{"formula": "unmodified tantalum (110)", "case": "ordered monolayer of the sulfonic acid C12H26O3S (R-SO3H → RSO3* + ½ H2, R = dodecyl)", "xc": "BEEF-vdW on rev-vdW-DF2 geometries", "remark": "this kind of calculation missed its lab check", "SAM packing density with the lowest energy per adsorbate (3.72 vs 4.35 vs 5.21) [molecules/nm²]": 4.35}
{"formula": "unmodified tungsten (110)", "case": "ordered monolayer of the thiol C6HF5S (R-SH → RS* + ½ H2, R = pentafluorophenyl)", "xc": "BEEF-vdW on rev-vdW-DF2 geometries", "remark": "this kind of calculation missed its lab check; at one density or more, a packing with broken molecules is lower, so the layer may not last", "SAM packing density with the lowest energy per adsorbate (2.83 vs 3.54 vs 4.04) [molecules/nm²]": 3.54}
{"formula": "bare CoSi2(111), ending in a Si-Co-Si trilayer", "case": "ordered monolayer of the amine C4H11N (R-NH2 → RNH2*, R = butyl)", "xc": "BEEF-vdW on rev-vdW-DF2 geometries", "remark": "this kind of calculation missed its lab check; at one density or more, not every molecule is bonded to the surface", "SAM packing density with the lowest energy per adsorbate (3.28 vs 4.1 vs 5.47) [molecules/nm²]": 3.28}
{"formula": "rutile TiO2, clean (110) surface", "case": "ordered monolayer of the thiol C11H24OS (R-SH → RS* + H*, R = 11-hydroxyundecyl, H* on a surface anion)", "xc": "optB88-vdW on rev-vdW-DF2 geometries", "remark": "this kind of calculation missed its lab check; sensitive to the slab's thickness; at one density or more, not every molecule is bonded to the surface; at one density or more, protons moved, so the layer isn't quite the equation's product", "SAM packing density with the lowest energy per adsorbate (2.61 vs 3.49 vs 5.23) [molecules/nm²]": 3.49}
{"formula": "unmodified rhodium (111)", "case": "ordered monolayer of the phosphonic acid C6H2F5O3P (R-PO(OH)2 → RPO3H* + ½ H2, R = pentafluorophenyl)", "xc": "r2SCAN+rVV10 on rev-vdW-DF2 geometries", "remark": "this kind of calculation missed its lab check", "SAM packing density with the lowest energy per adsorbate (2.68 vs 3.22 vs 4.02) [molecules/nm²]": 4.02}
{"formula": "unmodified RuAl (110) surface", "case": "ordered monolayer of the phosphonic acid C8H19O3P (R-PO(OH)2 → RPO3H* + ½ H2, R = octyl)", "xc": "BEEF-vdW on rev-vdW-DF2 geometries", "remark": "this kind of calculation missed its lab check; r2SCAN+rVV10's magnetism here may be an artefact", "packing density with the lower energy per molecule (3.19 vs. 3.99) [molecules/nm²]": 3.19}
{"formula": "bare WC(0001), ending in W", "case": "ordered monolayer of the carboxylic acid C19H38O2 (R-COOH → RCOO* + ½ H2, R = octadecyl)", "xc": "BEEF-vdW on rev-vdW-DF2 geometries", "remark": "this kind of calculation missed its lab check; at one density or more, a carboxylate has bent over, and binds through its carbon too", "SAM packing density with the lowest energy per adsorbate (3.9 vs 4.55 vs 5.47) [molecules/nm²]": 3.90}
{"formula": "adsorbate-free monoclinic WO3(001) surface", "case": "ordered monolayer of the thiol C7H8S (R-SH → RS* + H*, R = benzyl, H* on a surface anion)", "xc": "rev-vdW-DF2", "remark": "this kind of calculation missed its lab check; at one density or more, protons moved, so the layer isn't quite the equation's product", "packing density with the lower energy per molecule (1.84 vs. 3.69) [molecules/nm²]": 3.69}
{"formula": "rutile SnO2, clean (110) surface", "case": "ordered monolayer of the thiol C11H24S (R-SH → RS* + H*, R = undecyl, H* on a surface anion)", "xc": "BEEF-vdW on rev-vdW-DF2 geometries", "remark": "this kind of calculation missed its lab check; sensitive to the slab's thickness", "SAM packing density with the lowest energy per adsorbate (2.33 vs 3.11 vs 4.66) [molecules/nm²]": 2.33}
{"formula": "adsorbate-free monoclinic HfO2(-111) surface", "case": "ordered monolayer of the phosphonic acid C7H9O3P (R-PO(OH)2 → RPO3H* + H*, R = benzyl, H* on a surface anion)", "xc": "rev-vdW-DF2", "remark": "this kind of calculation missed its lab check; at one density or more, a proton has passed between the heads, so the equation gives their average form; at one density or more, protons moved, so the layer isn't quite the equation's product", "packing density with the lower energy per molecule (2.29 vs. 4.58) [molecules/nm²]": 2.29}
{"formula": "4H-SiC(0001), with one OH on each top Si atom", "case": "ordered monolayer of the aminosilane C16H21NSi (O-H* + R-SiMe2(NMe2) → O-SiMe2R* + HNMe2, R = biphenyl-4-yl)", "xc": "BEEF-vdW on rev-vdW-DF2 geometries", "remark": "this kind of calculation missed its lab check; on the hexagonally stacked one of this polytype's two terraces; at one density or more, the reference surface relaxed to a lower form", "SAM packing density with the lowest energy per adsorbate (2.04 vs 2.44 vs 3.05) [molecules/nm²]": 2.04}
{"formula": "unmodified palladium (111)", "case": "ordered monolayer of the amine C10H6F17N (R-NH2 → RNH2*, R = 1H,1H,2H,2H-perfluorodecyl)", "xc": "optB88-vdW on rev-vdW-DF2 geometries", "remark": "this kind of calculation missed its lab check; r2SCAN+rVV10's magnetism here may be an artefact", "SAM packing density with the lowest energy per adsorbate (2.54 vs 3.05 vs 3.81) [molecules/nm²]": 2.54}
{"formula": "wurtzite ZnO, clean (10-10) surface", "case": "ordered monolayer of the phosphonic acid C12H27O3P (R-PO(OH)2 → RPO3H* + H*, R = dodecyl, H* on a surface anion)", "xc": "BEEF-vdW on rev-vdW-DF2 geometries", "remark": "this kind of calculation missed its lab check; at one density or more, a proton has passed between the heads, so the equation gives their average form", "SAM packing density with the lowest energy per adsorbate (2.39 vs 2.98 vs 3.98) [molecules/nm²]": 2.98}
{"formula": "unmodified NiAl (110) surface", "case": "ordered monolayer of the amine C10H6F17N (R-NH2 → RNH2*, R = 1H,1H,2H,2H-perfluorodecyl)", "xc": "r2SCAN+rVV10 on rev-vdW-DF2 geometries", "remark": "this kind of calculation missed its lab check", "SAM packing density with the lowest energy per adsorbate (2.47 vs 2.89 vs 3.46) [molecules/nm²]": 2.89}
{"formula": "clean θ-TaN(0001) slab terminated in Ta", "case": "ordered monolayer of the phosphonic acid C8H19O3P (R-PO(OH)2 → RPO3H* + ½ H2, R = octyl)", "xc": "r2SCAN+rVV10 on rev-vdW-DF2 geometries", "remark": "this kind of calculation missed its lab check; at one density or more, a head's P has sunk onto the metal, so it's no plain phosphonate; at one density or more, a packing that reacted further is lower, so the layer may not last; at one density or more, a proton has passed between the heads, so the equation gives their average form", "SAM packing density with the lowest energy per adsorbate (3.36 vs 3.84 vs 4.48) [molecules/nm²]": 3.84}
{"formula": "bare Ru(10-10)", "case": "ordered monolayer of the thiol C12H26S (R-SH → RS* + ½ H2, R = dodecyl)", "xc": "optB88-vdW on rev-vdW-DF2 geometries", "remark": "this kind of calculation missed its lab check", "packing density with the lower energy per molecule (3.49 vs. 4.36) [molecules/nm²]": 4.36}
{"formula": "unmodified nickel (111)", "case": "ordered monolayer of the carboxylic acid C13H10O2 (R-COOH → RCOO* + ½ H2, R = biphenyl-4-yl)", "xc": "optB88-vdW on rev-vdW-DF2 geometries", "remark": "this kind of calculation missed its lab check", "SAM packing density with the lowest energy per adsorbate (3.21 vs 3.85 vs 4.81) [molecules/nm²]": 4.81}
{"formula": "bare Al(111)", "case": "ordered monolayer of the sulfonic acid C10H5F17O3S (R-SO3H → RSO3* + ½ H2, R = 1H,1H,2H,2H-perfluorodecyl)", "xc": "r2SCAN+rVV10 on rev-vdW-DF2 geometries", "remark": "this kind of calculation missed its lab check", "SAM packing density with the lowest energy per adsorbate (2.42 vs 2.9 vs 3.63) [molecules/nm²]": 3.63}
{"formula": "unmodified platinum (111)", "case": "ordered monolayer of the phosphonic acid C7H9O3P (R-PO(OH)2 → RPO3H* + ½ H2, R = benzyl)", "xc": "r2SCAN+rVV10 on rev-vdW-DF2 geometries", "remark": "this kind of calculation missed its lab check; at one density or more, includes a rearrangement of the surface", "SAM packing density with the lowest energy per adsorbate (3.75 vs 4.28 vs 5) [molecules/nm²]": 3.75}
{"formula": "bare MgO(100)", "case": "ordered monolayer of the thiol C18H38S (R-SH → RS* + H*, R = octadecyl, H* on a surface anion)", "xc": "BEEF-vdW on rev-vdW-DF2 geometries", "remark": "this kind of calculation missed its lab check; at one density or more, protons moved, so the layer isn't quite the equation's product", "SAM packing density with the lowest energy per adsorbate (3.25 vs 3.79 vs 4.55) [molecules/nm²]": 3.25}
{"formula": "unmodified GaN (10-10) surface", "case": "ordered monolayer of the phosphonic acid C11H25O4P (R-PO(OH)2 → RPO3H* + H*, R = 11-hydroxyundecyl, H* on a surface anion)", "xc": "r2SCAN+rVV10 on rev-vdW-DF2 geometries", "remark": "this kind of calculation missed its lab check; at one density or more, protons moved, so the layer isn't quite the equation's product", "SAM packing density with the lowest energy per adsorbate (2.43 vs 3.04 vs 4.06) [molecules/nm²]": 3.04}
{"formula": "bare Ir(111)", "case": "ordered monolayer of the phosphonic acid C12H27O3P (R-PO(OH)2 → RPO3* + H2, R = dodecyl)", "xc": "optB88-vdW on rev-vdW-DF2 geometries", "remark": "this kind of calculation missed its lab check", "SAM packing density with the lowest energy per adsorbate (3.93 vs 4.49 vs 5.24) [molecules/nm²]": 4.49}
{"formula": "unmodified copper (100)", "case": "ordered monolayer of the thiol C6H5F9S (R-SH → RS* + ½ H2, R = 1H,1H,2H,2H-perfluorohexyl)", "xc": "BEEF-vdW on rev-vdW-DF2 geometries", "remark": "this kind of calculation missed its lab check; without the metal adatoms that real thiolates bind", "SAM packing density with the lowest energy per adsorbate (2.25 vs 2.63 vs 3.16) [molecules/nm²]": 2.63}
{"formula": "bare Co(0001)", "case": "ordered monolayer of the alcohol C10H5F17O (R-OH → RO* + ½ H2, R = 1H,1H,2H,2H-perfluorodecyl)", "xc": "r2SCAN+rVV10 on rev-vdW-DF2 geometries", "remark": "this kind of calculation missed its lab check", "SAM packing density with the lowest energy per adsorbate (2.72 vs 3.17 vs 3.81) [molecules/nm²]": 3.81}